DFT results

Formula & Symmetry & Case & Method & Remark & Result \\
\hline
two-atom system of uncharged Ar and Ti in free space & - & lowest electronic state found, spin-unrestricted & scalar-relativistic r²SCAN & - & net number of unpaired spins at a separation of 0.2 Å 2; net number of unpaired spins at a separation of 0.25 Å 0.00; net number of unpaired spins at a separation of 0.3 Å 0.00; net number of unpaired spins at a separation of 0.35 Å 0.00; net number of unpaired spins at a separation of 0.4 Å 2; net number of unpaired spins at a separation of 0.45 Å 2 \\
the gas-phase dissociative electron attachment e⁻ + C2F3Br → C2F3⁻ + Br & - & parent molecule: bromotrifluoroethylene & ωB97M-V//ωB97X-D3(BJ) & not checked against measurements & thermodynamic threshold (T = 0 K) 1.06 eV \\
a-HfO$_2$ with an OH site density of 6.7 sites/nm² & - & reaction O-[C3H9Si]* + HfCpCl3 → O-Hf(C5H5)Cl2* + [C3H9Si]Cl (HfCpCl3 = trichloro(cyclopentadienyl)hafnium) at a full inhibitor layer of (dimethylamino)trimethylsilane (bound by SiMe3(NMe2) + H* → SiC3H9* + C2H7N; 2.5 per nm²), 1.19 nm² cell, gas at 10 Pa & transition-state theory on ωB97M-V//r²SCAN+rVV10 & not checked against measurements; from a constrained structure, not a true saddle; one patch of a glass that a learned potential made; the products lie above the transition state; with estimated vibrations & lg(r$_{net}$ / s⁻¹) per site, competing pathways excluded, T = 150 °C -0.4; lg(r$_{net}$ / s⁻¹) per site, competing pathways excluded, T = 250 °C 0.3; lg(r$_{net}$ / s⁻¹) per site, competing pathways excluded, T = 350 °C 0.6 \\
a-Al$_2$O$_3$ with an OH site density of 7.2 sites/nm² & - & Mo(CO)6 adsorbed on a full inhibitor layer of CF3COOH (bound by CF3COOH + OH* → C2O2F3* + H2O; 3.6 per nm²), less one molecule per cell,, 1.11 nm² cell & transition-state theory on optB88-vdW//r²SCAN+rVV10 & not checked against measurements; one patch of a glass that a learned potential made; the slab has a lower form; with estimated vibrations & Arrhenius activation energy of molecular desorption at 250 °C 1.11 eV; common logarithm of k$_{des}$ in s⁻¹ for the molecularly adsorbed species leaving intact at 150 °C 3.4; common logarithm of k$_{des}$ in s⁻¹ for the molecularly adsorbed species leaving intact at 250 °C 6.0; common logarithm of k$_{des}$ in s⁻¹ for the molecularly adsorbed species leaving intact at 350 °C 7.7 \\
the reaction CH3C(C)N* → CH3CC* + N* on Co(0001) & - & - & RPBE//rev-vdW-DF2 & not checked against measurements & Δ$_r$E for separately adsorbed species -0.13 eV \\
the gas-phase reaction Si(NMe2)3(OiPr) → SiH(NMe2)3 + Me2CO & - & - & PBE0-D3(BJ) & not checked against measurements & molar enthalpy of reaction, Δ_rH_m, at 298 K 169.3 kJ/mol; reaction entropy at 298 K and 1 bar 194 J/(mol K) \\
bare Cu(111) versus amorphous HfO2 with 6.7 OH per nm² & - & initial uptake of tetrakis(tert-butoxo)hafnium with no inhibitor, precursor at 10 Pa & transition-state theory on rev-vdW-DF2//r²SCAN+rVV10 (no better than guessing on published processes) & this method missed its lab check on sticking probabilities; first steps on ideal surfaces, not a film's selectivity; one patch of a glass that a learned potential made; the limits are for a further step that takes 1 s or no time; this approach missed its lab check on selectivity & lower limit of log10 of the uptake-rate ratio Cu(111)/HfO$_2$ at 250 °C -7.8; lower limit of log10 of the uptake-rate ratio Cu(111)/HfO$_2$ at 350 °C -9.4; upper limit of log10 of the uptake rate on Cu(111) over that on HfO$_2$ at 250 °C -4.9; upper limit of log10 of the uptake rate on Cu(111) over that on HfO$_2$ at 350 °C -5.1 \\
clean Au(111) & - & ordered monolayer of the thiol C11H25NS (R-SH → RS* + ½ H2, R = 11-aminoundecyl), 5.49 molecules per nm², 2 per cell & rev-vdW-DF2 & this kind of calculation missed its lab check; without the metal adatoms that real thiolates bind; such tilts were far too large; without the herringbone reconstruction & mean θ$_{tilt}$ (tail axis to surface normal) 26 degrees \\
TaN(001)–amorphous SiO$_2$–TaN(001) junction with O added at an areal density of 4.0 nm⁻² & - & N atom (bonded to 6 Ta at 2.20 to 2.25 Å; 4.4 Å into the electrode from the electrode's outer plane) in a stack & PBEsol ΔSCF on r²SCAN geometries & atoms' shifts narrowly missed their lab check; one small model of the interface & N 1s core-level binding energy referenced to E$_F$ and calibrated against one experimental peak 398.33 eV; E$_B$(N 1s) − mean E$_B$(N 1s, electrode interior) 0.01 eV; nitrogen 1s binding energy shift excluding final-state screening, measured from the average line inside the electrode 0.01 eV; N 1s ΔBE (screening contribution, vs. electrode-interior average) 0.00 eV \\
CCCHCC* → CHCC* + C2* on Al/Rh-terminated RhAl(110) & - & - & optB88-vdW//rev-vdW-DF2 & not checked against measurements & Δ$_r$E for separately adsorbed species 0.74 eV \\
[MoOF$_6$]²⁻ in aqueous solution & - & pentagonal bipyramidal, singlet & B3LYP-D4/C-PCM with no outer waters & - & minimum molybdenum-to-fluorine bond distance 1.970 Å; length of the longest molybdenum–fluorine bond 2.012 Å; Mo–O(oxo) bond distance 1.689 Å \\
clean Ru(0001) & - & reaction Hf(NMe2)4 → C8H23HfN4* + H* (by C-H scission; Hf(NMe2)4 = tetrakis(dimethylamido)hafnium) at a full inhibitor layer of pivalic acid (bound by tBuCOOH → C5H9O2* + ½ H2; 3.8 per nm²), 1.57 nm² cell & r²SCAN+rVV10 & - & atoms-in-molecules (AIM) charge of the reacting Ru atom at the transition state 0.02 e; atoms-in-molecules (AIM) charge of the reacting C atom at the transition state 0.58 e; atoms-in-molecules (AIM) charge of the reacting H atom at the transition state -0.20 e \\
AlMe2(OiPr) adsorbed on bare Ti(0001) & - & coverage 0.84 per nm², intact & r²SCAN+rVV10 & the slab's magnetism is unchecked; the slab's magnetism is probably much exaggerated; at best metastable, as a reacted form is lower in r2SCAN+rVV10 & largest C-H bond length change, adsorbed minus free molecule 0.106 Å \\
scission of surface-bound CHCHCHCO into surface-bound CHCHCH and CO on Rh(211) & - & - & harmonic transition-state theory on r²SCAN+rVV10//rev-vdW-DF2 & the same calculation in rev-vdW-DF2 missed its lab check on barriers; the slab's lower magnetic state isn't used & log10 of the rate constant of the forward reaction in s⁻¹ at 200 °C 7.1; log10 of the rate constant of the forward reaction in s⁻¹ at 300 °C 8.4; log10 of the rate constant of the forward reaction in s⁻¹ at 400 °C 9.2; log10 of the reverse rate constant in s⁻¹ at 300 °C, per site at unit coverages -0.3 \\
α-quartz SiO2(0001) with 9.7 geminal silanols per nm² & - & etch step (*O)2Si(OH)2 + HCOOH(g) → (*O)Si(OCHO)(OH)2 + *OH (HCOOH breaking the Si-O back bond), 1.44 nm² cell & r²SCAN+rVV10 & - & change Δp in the outward component of the cell's electric dipole moment from the starting surface to the final state with products adsorbed 0.02 e Å \\
NaTl (sodium thallide) & Cmcm & r2SCAN structure, axes c < b < a & LAK & - & (ρ₀λ)_a, constant mean free path 32.5 ×10⁻¹⁶ Ω m²; (ρ₀λ)_b, constant mean free path 12.7 ×10⁻¹⁶ Ω m²; ρ₀λ product along c (constant mean free path approximation) 14.7 ×10⁻¹⁶ Ω m²; product of bulk resistivity and electron mean free path ρ$_{0λ}$ (constant λ, conductivity averaged over directions) 16.9 ×10⁻¹⁶ Ω m² \\
amorphous ternary oxide containing indium and gallium in a mole ratio of 1 to 5 & - & O atom (neighbours Ga at 1.89 Å (which has 5 O), Ga at 2.04 Å (6 O), Ga at 2.08 Å (5 O), In at 2.09 Å (5 O); 2.72 Å from the defect) at an O vacancy (charge +1; the missing O was bonded to 2 In and 2 Ga; nearest metals Ga at 2.1 Å, In at 2.2 Å, In at 2.2 Å, Ga at 2.6 Å and Ga at 3.1 Å) & LAK on r²SCAN geometries & a learned potential made the glass; this form is never the stable one in HSE06 & N$_s$↑ − N$_s$↓ in the atom's PAW sphere 0.006 electrons; l = 1 projected spin population in the atom's PAW augmentation sphere 0.054 electrons \\
fluorite-type purple gold & - & - & r²SCAN + spin-orbit coupling & not checked against measurements & electron-phonon coupling constant λ 0.355; λ$_{tr}$ 0.328; ω$_{ln}$ (log-averaged phonon frequency) 19.4 meV \\
clean Cu(111) & - & reaction C4H9S* → C4H8 + SH* at a full inhibitor layer of butanethiol (bound by BuSH → C4H9S* + ½ H2; 6.1 per nm²), 1.48 nm² cell & r²SCAN+rVV10 & its electronic state is in doubt & lower bound on the magnitude of the imaginary vibrational frequency at the transition state 678 cm⁻¹ \\
amorphous ternary oxide containing gallium and zinc in a mole ratio of 1 to 5 & - & O atom (bonded to 4 Zn; 2.94 Å from the defect) at an O vacancy holding one H (charge +1; as H on metal; the missing O was bonded to 4 Zn; nearest metals Zn at 1.7 Å, Zn at 2.1 Å, Zn at 2.8 Å, Zn at 3.2 Å and Zn at 3.6 Å) & DFT-r2SCAN & such values missed their lab check; a learned potential made the glass; includes a lasting rearrangement of the glass & ¹⁷O C_Q -2.04 MHz; quadrupolar asymmetry parameter η$_Q$ 0.83 \\
the reaction Al(CH3)F* → AlF* + CH3* on Mo(321) & - & - & r²SCAN+rVV10//rev-vdW-DF2 & the same calculation in rev-vdW-DF2 missed its lab check & transition-state energy relative to the adsorbed reactant 0.04 eV \\
Al$_2$O$_3$ on SiO$_2$/Si(001) & - & model's 20 Al atoms bonded to five O in the amorphous Al2O3 in a stack & PBEsol on HSE06 geometries & atoms' shifts narrowly missed their lab check; one small model of the interface; the frozen core made Al's shifts 12% off in test molecules & mean Al 2p chemical shift (initial state) from the average binding energy in the bulk-like region of the amorphous Al$_2$O$_3$ 0.29 eV; lower end of the range of initial-state Al 2p binding energy shifts from the average line inside the amorphous Al$_2$O$_3$ -0.40 eV; Al 2p ΔBE_max (initial state, vs. a-Al$_2$O$_3$ interior mean) 1.00 eV \\
I41/amd TiO$_2$ (anatase) as a freestanding (001) slab 6 cation layers thick & - & in-plane lattice relaxed, with areas as cut, bare & one-shot HSE06 on r²SCAN+rVV10 orbitals and geometries & not checked against measurements; one-shot gaps come out too wide in this compound; the k-mesh can miss a band edge & average electron affinity (EA) of the top and bottom surfaces 3.80 eV; calculated E$_{gap}$ (counting any surface states) 4.50 eV \\
gas-phase insertion pathway from CoCl$_2$ + SiH$_2$ to Co(SiH$_2$Cl)Cl & - & - & ωB97X-D3(BJ) & the bond is only partly broken in the product & Co–Cl distance in the product (broken bond) 2.43 Å; product Mayer bond order for the broken cobalt–chlorine bond 0.43; length of the newly formed Co–Si bond in the product 2.33 Å; MBO(Co–Si) for the new bond in the product 0.86; length of the newly formed Si–Cl bond in the product 2.20 Å; MBO(Si–Cl) for the new bond in the product 0.78 \\